Simulation summary

r2SCAN meta-GGA predicts that MoCo₂IrSi₅ [Cm, #8] has an average Ir-site bond length (8 nearest neighbors) of 2.465 angstrom. r2SCAN meta-GGA predicts that Co₂CuPtIr₂Si₆ [Pm, #6] has an average Ir-site bond length (8 nearest neighbors) of 2.527 angstrom.